Calculated properties

a-InGaZnO4 cooled at a rate of 3 × 10¹² K/s, O atom (of a hydroxyl; neighbours Ga at 1.84 Å (which has 4 O), In at 2.12 Å (5 O); H at 1.004 Å; 1.0 Å from the defect) at interstitial H (charge +1; as a hydroxyl; nearest metals Ga at 2.4 Å, In at 2.6 Å, Zn at 2.7 Å, Zn at 2.7 Å and Ga at 2.9 Å), 1 eV broadening, energy scale calibrated to ZnO's measured peak
functional: r2SCAN with a full core hole
remark: not checked against measurements; a learned potential made the glass
peak cross-section of the O K-edge absorption (1st of 4 peaks): 0.66 Mb
peak cross-section of the O K-edge absorption (2nd of 4 peaks): 1.06 Mb
peak cross-section of the O K-edge absorption (3rd of 4 peaks): 1.31 Mb
peak cross-section of the O K-edge absorption (4th of 4 peaks): 0.50 Mb

amorphous GaZnO_x (Ga/Zn = 1/1), O atom (of a hydroxyl; neighbours Ga at 1.90 Å (which has 5 O), Zn at 2.02 Å (4 O); H at 0.973 Å; 0.97 Å from the defect) at interstitial H (charge +1; as a hydroxyl; nearest metals Ga at 2.4 Å, Ga at 2.4 Å, Zn at 2.5 Å, Zn at 2.6 Å and Zn at 2.9 Å), 1 eV broadening, energy scale calibrated to ZnO's measured peak
functional: r2SCAN with a full core hole
remark: not checked against measurements; a learned potential made the glass
peak cross-section of the O K-edge absorption (1st of 2 peaks): 1.28 Mb
peak cross-section of the O K-edge absorption (2nd of 2 peaks): 0.99 Mb

amorphous InGaO_x (In/Ga = 1/5), O atom (neighbours Ga at 1.86 Å (which has 4 O), Ga at 1.87 Å (4 O), Ga at 1.94 Å (5 O)), defect-free, quenched sample 3, 1 eV broadening, energy scale calibrated to ZnO's measured peak
functional: LAK with a full core hole on r2SCAN geometries
remark: not checked against measurements; a learned potential made the glass
peak cross-section of the O K-edge absorption (1st of 4 peaks): 1.05 Mb
peak cross-section of the O K-edge absorption (2nd of 4 peaks): 1.12 Mb
peak cross-section of the O K-edge absorption (3rd of 4 peaks): 0.99 Mb
peak cross-section of the O K-edge absorption (4th of 4 peaks): 0.42 Mb

amorphous In-Ga-Zn oxide (In:Ga:Zn = 3:1:1), O atom (neighbours In at 2.09 Å (which has 5 O), In at 2.14 Å (6 O), In at 2.18 Å (6 O), In at 2.31 Å (6 O)), defect-free, quenched sample 7, 1 eV broadening, energy scale calibrated to ZnO's measured peak
functional: r2SCAN with half a core hole
remark: not checked against measurements; a learned potential made the glass
peak cross-section of the O K-edge absorption (1st of 2 peaks): 1.17 Mb
peak cross-section of the O K-edge absorption (2nd of 2 peaks): 1.03 Mb

amorphous multicomponent oxide with In, Ga and Zn cations in a mole ratio of 2:1:3, O atom (of a hydroxyl; neighbours Ga at 1.91 Å (which has 4 O), Zn at 2.23 Å (5 O), In at 2.30 Å (6 O); H at 1.012 Å; 1.01 Å from the defect) at interstitial H (charge +1; as a hydroxyl; nearest metals Ga at 2.2 Å, Zn at 2.4 Å, Zn at 2.6 Å, Ga at 2.9 Å and In at 2.9 Å), 1 eV broadening, energy scale calibrated to ZnO's measured peak
functional: r2SCAN with half a core hole
remark: not checked against measurements; a learned potential made the glass
peak cross-section of the O K-edge absorption (1st of 2 peaks): 0.93 Mb
peak cross-section of the O K-edge absorption (2nd of 2 peaks): 1.48 Mb

amorphous InGaO_x (In/Ga = 1/2), O atom (neighbours Ga at 1.82 Å (which has 4 O), Ga at 1.87 Å (4 O), In at 2.14 Å (5 O)), defect-free, quenched sample 7, 1 eV broadening, energy scale calibrated to ZnO's measured peak
functional: LAK with a full core hole on r2SCAN geometries
remark: not checked against measurements; a learned potential made the glass
peak cross-section of the O K-edge absorption (1st of 4 peaks): 0.92 Mb
peak cross-section of the O K-edge absorption (2nd of 4 peaks): 1.07 Mb
peak cross-section of the O K-edge absorption (3rd of 4 peaks): 0.89 Mb
peak cross-section of the O K-edge absorption (4th of 4 peaks): 0.60 Mb

amorphous In-Ga-Zn oxide (In:Ga:Zn = 3:2:1), O atom (neighbours Ga at 2.01 Å (which has 5 O), In at 2.12 Å (5 O), In at 2.12 Å (5 O), Zn at 2.15 Å (5 O)), defect-free, quenched sample 1, 1 eV broadening, energy scale calibrated to ZnO's measured peak
functional: r2SCAN with a full core hole
remark: not checked against measurements; a learned potential made the glass
peak cross-section of the O K-edge absorption (1st of 3 peaks): 1.11 Mb
peak cross-section of the O K-edge absorption (2nd of 3 peaks): 0.75 Mb
peak cross-section of the O K-edge absorption (3rd of 3 peaks): 0.69 Mb

amorphous GaZnO_x (Ga/Zn = 2/1), O atom (neighbours Ga at 1.83 Å (which has 4 O), Ga at 1.84 Å (5 O), Zn at 2.16 Å (6 O)), defect-free, quenched sample 1, 1 eV broadening, energy scale calibrated to ZnO's measured peak
functional: LAK with a full core hole on r2SCAN geometries
remark: not checked against measurements; a learned potential made the glass
peak cross-section of the O K-edge absorption (1st of 3 peaks): 1.06 Mb
peak cross-section of the O K-edge absorption (2nd of 3 peaks): 0.81 Mb
peak cross-section of the O K-edge absorption (3rd of 3 peaks): 0.40 Mb